Computed values

At the DFT (PBEsol) level, PdNi3Si2 [P4mm] shows a lowest optical phonon at the zone centre (negative if imaginary) of 123.6 cm⁻¹, a resistivity from phonons at 300 K (in the basal plane) of 12.65 μΩ cm, a resistivity from phonons at 300 K (along c) of 14.75 μΩ cm, an electron-phonon coupling constant λ of 0.142 and an electrons' mean free path at 300 K of 21.26 nm. According to PET-OMat-S (machine-learned potential), Y8Si5C [No. 82] (biaxial ε_∥ = +2.4%, (001) plane) has a lowest optical phonon at the zone centre (negative if imaginary) of 44.37 cm⁻¹. At the optB88-vdW level, ZnBiAsSe [R3m] shows a lowest optical phonon at the zone centre (negative if imaginary) of 30.98 cm⁻¹. According to DFT (PBEsol), CuGaC4N4 [No. 215] (ε_[111] = +0.75%, uniaxial) has a lowest optical phonon at the zone centre (negative if imaginary) of 71.00 cm⁻¹, a mean electronic relative permittivity of 2.902, a long-wavelength refractive index (mean over directions) of 1.704 and a birefringence (extraordinary less ordinary index) of 0.008. According to hybrid DFT (HSE06), Cs2Rb2OAt2 [No. 139] has a lowest optical phonon at the zone centre (negative if imaginary) of 27.26 cm⁻¹. According to DFT (PBEsol), Au2CdI4 [No. 121] has a lowest optical phonon at the zone centre (negative if imaginary) of 19.91 cm⁻¹. According to PET-MAD-S 1.6 (machine-learned potential), Ag2ZnGeTe2Se2 [No. 1] has a lowest optical phonon at the zone centre (negative if imaginary) of 27.15 cm⁻¹. According to PET-OMat-S+D3(BJ) (machine-learned potential), InGaBP3 [No. 156] has a lowest optical phonon at the zone centre (negative if imaginary) of 41.89 cm⁻¹, a mean lattice thermal conductivity at 300 K of 8.960 W/(m K), a lattice thermal conductivity across the c axis at 300 K of 9.639 W/(m K), a lattice thermal conductivity along the c axis at 300 K of 7.602 W/(m K) and a mean lattice thermal conductivity at 300 K with a single isotope of each element of 9.052 W/(m K). According to r2SCAN+D3(BJ), WSSe [No. 187] has a lowest optical phonon at the zone centre (negative if imaginary) of 24.25 cm⁻¹. At the DFT (r2SCAN) level, HfZr2N [No. 5] (ε_[100] = -0.5%, uniaxial) shows a lowest optical phonon at the zone centre (negative if imaginary) of 88.75 cm⁻¹. At the DFT (r2SCAN) level, GeSi11 [No. 115] shows a lowest optical phonon at the zone centre (negative if imaginary) of 86.10 cm⁻¹, a mean lattice thermal conductivity at 300 K of 77.32 W/(m K), a lattice thermal conductivity across the c axis at 300 K of 91.98 W/(m K), a lattice thermal conductivity along the c axis at 300 K of 48.01 W/(m K) and a mean lattice thermal conductivity at 300 K with a single isotope of each element of 83.88 W/(m K). At the DFT (r2SCAN) level, LiK2BiBr6 [No. 146] shows a lowest optical phonon at the zone centre (negative if imaginary) of 27.98 cm⁻¹, a mean electronic relative permittivity of 3.454, a long-wavelength refractive index (mean over directions) of 1.859 and a birefringence (extraordinary less ordinary index) of 0.006.